Computed values

## rhombohedral ordered Cd0.2Hg0.8S in R3m
Stillinger-Weber (force field) results
volume: 25.1 Å³ per atom